## electron-induced ion-pair dissociation of gaseous PbH3 into H⁻ and a weakly bound PbH2⁺ complex
CCSD(T)//ωB97X-D3(BJ) results
remark: not checked against measurements
thermodynamic energy threshold E_thr at 0 K: 7.27 eV

## the gas-phase ion-pair formation e⁻ + i-C3F7 → C3F6⁺ + F⁻ + e⁻, parent molecule: heptafluoroisopropyl radical
ωB97M-V//ωB97X-D3(BJ) results
remark: not checked against measurements
thermodynamic energy threshold E_thr at 0 K: 9.80 eV

## gas-phase dissociative electron attachment e⁻ + MoO2Cl(OEt) → MoO2(OEt) + Cl⁻
r2SCAN-D4//ωB97X-D3(BJ) results
remark: not checked against measurements
thermodynamic energy threshold E_thr at 0 K: 0.88 eV

## gas-phase ion-pair formation e⁻ + RuCp(SiH3)(CO) → Ru(SiH3)(CO)⁺ (rearranged) + Cp⁻ + e⁻
ωB97M-V//ωB97X-D3(BJ) results
remark: not checked against measurements
thermodynamic energy threshold E_thr at 0 K: 9.55 eV

## gas-phase dissociative electron attachment e⁻ + AlCl2(Me-amd) → AlCl(Me-amd)⁻ + Cl, Me-amd: N,N'-dimethylacetamidinato
ωB97M-V//ωB97X-D3(BJ) results
remark: not checked against measurements
thermodynamic energy threshold E_thr at 0 K: 4.43 eV

## electron-induced cleavage of a free SnCl(OH)2 molecule into neutral SnCl(OH), the OH⁺ fragment ion and 2 outgoing electrons
r2SCAN-D4//ωB97X-D3(BJ) results
remark: not checked against measurements
thermodynamic energy threshold E_thr at 0 K: 14.87 eV

## process e⁻ + Ru(OH)3 → Ru(OH)2⁻ + OH (DEA, gas phase)
PBE0-D3(BJ)//ωB97X-D3(BJ) results
remark: not checked against measurements
thermodynamic energy threshold E_thr at 0 K: 1.58 eV

## gas-phase dissociative electron attachment e⁻ + MoO2(NEtMe) → MoO(NEtMe) + O⁻
r2SCAN-D4//ωB97X-D3(BJ) results
remark: not checked against measurements
thermodynamic energy threshold E_thr at 0 K: 5.31 eV

## the gas-phase ion-pair formation e⁻ + RhFCl → RhF⁺ + Cl⁻ + e⁻
B2GP-PLYP-D3(BJ)//ωB97X-D3(BJ) results
remark: not checked against measurements
thermodynamic energy threshold E_thr at 0 K: 9.12 eV

## process e⁻ + La(NH2)3 → La(NH2)2⁻ + NH2 (DEA, gas phase)
PBE0-D3(BJ)//ωB97X-D3(BJ) results
remark: not checked against measurements
thermodynamic energy threshold E_thr at 0 K: 3.33 eV

## the gas-phase dissociative ionization e⁻ + Rh(CO)(N2) → Rh(CO)⁺ + N2 + 2 e⁻
CCSD(T)//ωB97X-D3(BJ) results
remark: not checked against measurements; some of this molecule's thresholds have a large triples correction
thermodynamic energy threshold E_thr at 0 K: 8.70 eV

## gas-phase electron-impact dissociative ionization TiI3 + e⁻ → I⁺ + TiI2 + 2e⁻
r2SCAN-D4//ωB97X-D3(BJ) results
remark: not checked against measurements; includes a large, rough spin-orbit shift
thermodynamic energy threshold E_thr at 0 K: 13.49 eV